DFT results

Crystal; Space group; measured; Functional; Result
orthorhombic Ge2 Ir1 Ni1; Pmn2_1; -; DFT (r2SCAN); "reflectance at 450 nm 48 %; reflectance at 550 nm 51 %; reflectance at 633 nm 53 %; reflectance at 650 nm 53 %"
Gd3NbO7; Cmcm; -; DFT (r2SCAN); "electron occupation of the 2p subshell per oxygen atom 4.9; mean energy of the filled oxygen 2p states measured from the valence band edge -2.18 eV"
tetragonal Ir2 Sn1 Ti2; P4/mbm; -; DFT (r2SCAN); volume 17 Å3/atom
PdCrTe3; R-3; -; DFT (r2SCAN); "rigidity modulus 19.8 GPa; E-modulus 53.8 GPa; Poisson ratio (ν) 0.36; ρ_calc 7.22 g cm⁻³; bulk modulus B 62.5 GPa; universal elastic anisotropy index 0.57"
Li2CaMnCl8; P-1; -; r²SCAN+U+rVV10; enthalpy of formation -1.7 eV per atom
Cs2USCl5; I4mm; -; r²SCAN+U; "calculated direct band gap 2.03 eV; calculated energy gap including spin-orbit interaction 1.68 eV"
rhombohedral Co1 F6 Tc1; R-3; -; r²SCAN+U; "effective density of states for holes at T = 300 K 1e+21 per cm³; energy separation to the next valence band of the same spin 0.00 eV; absolute VBM↑–VBM↓ separation 1.41 eV"
CaCu3Co4O12; Im-3; -; r²SCAN+U; "unscreened Drude plasma frequency ħω_p 1.38 eV; absorptance averaged over the solar spectrum in the opaque limit 69 %; daylight transmittance of a 10 nm film 43 %; average interband dielectric loss factor ε″ over the 800–2500 nm band 1.8"
rhombohedral As1 Cu1 O3; R-3; -; DFT (r2SCAN); ρλ figure of merit along the worst transport axis 325 ×10⁻¹⁶ Ω m²
RhZn3; I4/mmm; -; DFT (r2SCAN); "width of the hyperbolic region 0.00 eV; average interband dielectric loss factor ε″ over the 800–2500 nm band 29"
hexagonal Ge3 Ti5; P6_3/mcm; -; DFT (r2SCAN); "elastic constant C11 273 GPa; elastic constant C12 116 GPa; elastic constant C13 51.7 GPa; elastic constant C33 274 GPa; elastic constant C44 84.7 GPa"
rhombohedral Al2 Fe5; R-3m; -; DFT (r2SCAN); "electron occupation of the 3d subshell per iron atom 6.8; centre of gravity of the occupied Fe 3d states with respect to the Fermi energy -2.52 eV; electron occupation of the 3p subshell per aluminum atom 2.7; centre of gravity of the occupied Al 3p states with respect to the Fermi energy -3.79 eV"
triclinic C19H14O2S3; P-1; -; r²SCAN+rVV10 shifted to the HSE06 gap; "refractive index at 589 nm in a direction 21° from the a axis 1.80; index of refraction at 589 nm for light polarized 8° from the c-axis 2.10; principal refractive index at 589 nm (47° from b) 2.65"
monoclinic K1 O2 Rb1 Tl2; Cm; -; DFT (r2SCAN); "mean Rb Bader volume 26.6 Å3; mean K Bader volume 21.9 Å3; mean Tl Bader volume 34.5 Å3; mean O Bader volume 15.4 Å3"
triclinic C8H6N2O5W; P-1; -; r²SCAN+rVV10; "W-site Vzz -2.72 ×10²¹ V/m²; electric field gradient asymmetry η at the tungsten nucleus 0.76"
rhombohedral Co1 Cr2 Ga1 O6; R3; -; r²SCAN+U; elastic constant C15 7.3 GPa
hexagonal O9 Rb2 Si4; P6_3/m; O9 Rb2 Si4 (amorphous): shear modulus = 18.2 GPa, density = 2.862 g/cm³; DFT (r2SCAN); "rigidity modulus 71.3 GPa; E-modulus 173 GPa; Poisson ratio (ν) 0.21; ρ_calc 3.77 g cm⁻³; bulk modulus B 98.1 GPa; universal elastic anisotropy index 0.26"
RbMgScCl6; P-31c; -; r²SCAN+rVV10 shifted to the HSE06 gap; "threshold energy for direct absorption of 1 per micrometer 5.80 eV; calculated excess of the optical onset over the energy gap 0.02 eV; threshold energy for direct absorption of 10 per micrometer 5.83 eV; α at 589 nm (direct transitions only) 0.00 per μm; maximum theoretical PV efficiency for a 0.5-micrometer-thick absorber (direct absorption only) 0.0 %"
BaSO4; Pnma; -; DFT (r2SCAN); "electron occupation of the 5p subshell per barium atom 6.0; mean energy of the filled barium 5p states measured from the valence band edge -9.97 eV; electron occupation of the 3p subshell per sulfur atom 1.2; mean energy of the filled sulfur 3p states measured from the valence band edge -5.71 eV; electron occupation of the 2p subshell per oxygen atom 5.0; mean energy of the filled oxygen 2p states measured from the valence band edge -2.50 eV"
Rb2NaInCl6; P21/c; -; r²SCAN+rVV10; "nearest-neighbour In–Cl distance 2.52 Å; nearest-neighbour Na–Cl distance 2.71 Å; nearest-neighbour Rb–Cl distance 3.29 Å"
cubic Ba1 O4 Sc2; Fd-3m; -; DFT (r2SCAN); "rigidity modulus 32.7 GPa; E-modulus 90.6 GPa; Poisson ratio (ν) 0.38; ρ_calc 4.59 g cm⁻³; bulk modulus B 130 GPa; universal elastic anisotropy index 1.9"
triclinic Au4 Sb1 Sn1; P1; -; DFT (r2SCAN); "interband contribution to ε2 at 0.5 eV 88; interband contribution to ε2 at 0.75 eV 63; interband contribution to ε2 at 1 eV 46; interband contribution to ε2 at 1.25 eV 34; interband contribution to ε2 at 1.5 eV 33; interband contribution to ε2 at 2 eV 21"
monoclinic Cu5 S7 Si2; C2; -; DFT (r2SCAN); "average partial charge on copper by Bader partitioning 0.58 e; average partial charge on silicon by Bader partitioning 2.59 e; average partial charge on sulfur by Bader partitioning -1.15 e"
tetragonal Ni4 Ti1 Zn5; P4/mmm; -; DFT (r2SCAN); "average partial charge on titanium by Bader partitioning 0.97 e; average partial charge on nickel by Bader partitioning -0.25 e; average partial charge on zinc by Bader partitioning 0.00 e"